First-principles data

When Nb3TaC3 (R3m, #160) is calculated with r²SCAN, the formation enthalpy is -0.67 eV per atom.
When NbTaHf2Ge2 (Immm, #71) (+3% [001]/[010] shear strain) is calculated with HSEsol+SOC, the DOS within ~0.2 eV of E_F is 0.344 states/eV per atom.
When Mg6TeS5 (P31m) is calculated with r²SCAN, the highest Gamma-point phonon wavenumber of the calculated cell is 359.7 cm-1 and the energy relative to the composition-weighted average of MgTe and MgS in their P63mc forms is 19.46 meV atom⁻¹.
When Ga3InBAs5 (Cm, #8) is calculated with r²SCAN, the hole conductivity effective mass (directional harmonic mean) is 0.111 m_e, the highest Gamma-point phonon wavenumber of the calculated cell is 587.7 cm-1 and the energy relative to the composition-weighted average of InGa4As5 and InB4As5 in their Imm2 forms is 50.03 meV atom⁻¹.
We ran PET-OMat-S (machine-learned potential) on CdZnBa4 (Cmmm, #65) ((001) in-plane biaxial strain of -4.5%) and found that its V/N is 42.7 Å^3/atom.
We ran GGA-PBEsol on SiO2 (C2, #5) (uniaxially strained by +1.5% along [100]) and found that its total (electronic + ionic) dielectric constant is 3.5. As measured, unstrained SiO2 (amorphous, quartz glass) has a static permittivity of 3.8.
When CsInSe2 (I-4m2) is calculated with MS2, the computed bandgap is 1.52 eV. In the lab, CsInSe2 (phase not stated) shows a band gap of 2.81 eV.
We ran rev-vdW-DF2 on Ca2Al2Se5 (P-3m1) (remark: without LO-TO splitting) and found that its maximum zone-center phonon frequency (no LO-TO splitting) is 455 cm-1.
When Hf2TaSe3Te3 (P3m1) (-4.5% biaxial strain in the (0001) plane) is calculated with DFT-LDA (remark: doubtful), the DOS within ~0.2 eV of E_F is 0.481 states/eV per atom.
We ran DFT-LDA on Fe2Na2OTe2 (I4/mmm, #139) and found that its DOS within ~0.2 eV of E_F is 0.854 states/eV per atom, its electron spin polarization in an energy window around E_F is -34.75 % and its highest spin moment of any atom is 3.258 Bohr magnetons.
We ran r2SCAN+SOC on Ta4Ti3 (P6/mmm) and found that its V/N is 17.6 Å^3/atom.
We ran r²SCAN on Sn4GaZnRu6 (P6/mmm, #191) (remark: doubtful; without LO-TO splitting) and found that its maximum zone-center phonon frequency (no LO-TO splitting) is 280 cm-1.